DFT results

| Formula | Case | Theory | Result |
|---|---|---|---|
| HfO2 (polar orthorhombic Pca2₁) doped with Cr on 6.25% of the cation sublattice and charge-balanced by vacancies on 1.56% of O sites | 0 GPa, Hf30Cr2O63 quasirandom supercell, single configuration | r2SCAN+rVV10 | average AIM (Bader) charge of Cr 1.87 e; average AIM (Bader) charge of Hf 2.73 e; average AIM (Bader) charge of O -1.36 e |
| ZrO2 (polar orthorhombic Pca2₁) doped with Cr on 6.25% of the cation sublattice and charge-balanced by vacancies on 1.56% of O sites | 0 GPa, Zr30Cr2O63 quasirandom supercell, single configuration | r2SCAN+rVV10 | average AIM (Bader) charge of Cr 1.87 e; average AIM (Bader) charge of Zr 2.68 e; average AIM (Bader) charge of O -1.34 e |
| vacancy-compensated Cr-doped HfO2 (monoclinic, P21/c) with 12.5% Cr on cation sites and 3.12% vacancies on O sites | 0 GPa, Hf28Cr4O62 quasirandom supercell, single configuration | r2SCAN+rVV10 | average AIM (Bader) charge of Cr 1.87 e; average AIM (Bader) charge of Hf 2.71 e; average AIM (Bader) charge of O -1.35 e |